DFT results

When a neutral Zn interstitial in Rb2CaZn2Se4 (C2/m) (36-atom cell, from the pure elements) is calculated with AM05 (remark: doubtful: it includes the strain energy of another functional's geometry), the ΔE$_{f}$ is 2.22 eV.
We ran r2SCAN on NbMo$_{2}$Pt$_{4}$Al$_{4}$ (No. 8) (remark: doubtful: the average over energy may be far from the value at the Fermi level itself, and can even change the other way) and found that its DOS near E$_{F}$ (about ±0.4 eV) is 0.510 states/eV per atom.
We ran PBEsol on a neutral O vacancy (Vac$_{\mathrm{O}}$) (site 1 of 5) in Ca$_{2}$VMnO$_{7}$ (No. 8) (33-atom cell) (remark: doubtful) and found that its computed largest E$_{g}$ near the Fermi energy is 0.689 eV.
We ran r2SCAN on a neutral Ru-on-Bi antisite (RuBi) (site 1 of 2) in NaRuBi$_{2}$O$_{6}$ (No. 146) (30-atom cell) and found that its DOS near E$_{F}$ (about ±0.4 eV) is 0.517 states/eV per atom.
We ran HISS on the (11$\bar{2}$0) face of Na$_{6}$AsBi (No. 187) (7.9 Å film) and found that its ionization potential (IP) is 3.69 eV.
We ran r2SCAN on the (100) face of Ba$_{3}$In$_{2}$Ge$_{2}$ (No. 71) (8.9 Å film) and found that its DOS near E$_{F}$ (about ±0.2 eV) is 0.860 states/eV per atom.
We ran HSE06 on the (110) surface of Bi2Ge2O7 (C2/m) (11.3 Å film) and found that its ionization potential (IP) is 6.90 eV.
When Zr2CoNiSi2 (Pmc21) is calculated with r2SCAN, the mean interatomic distance between nickel and its 4 nearest neighbouring atoms is 2.401 angstrom.